Crystal	Symmetry	System	Method	Result
La3As2Te	No. 71	-	HISS	lowest zone-center optical phonon frequency (negative if imaginary) 72.04 cm^-1
HfPt2Au	I4/mmm	-	r²SCAN	lowest zone-center optical phonon frequency (negative if imaginary) 108.6 cm^-1
SrV2O6	C2/m	at 4 GPa	r²SCAN	lowest zone-center optical phonon frequency (negative if imaginary) 102.2 cm^-1; average electronic part of the relative permittivity 4.801; static refractive index n(0) averaged over directions 2.191
LaCoAs	No. 109	-	SevenNet-l3i5 (machine-learned potential)	lowest zone-center optical phonon frequency (negative if imaginary) 36.89 cm^-1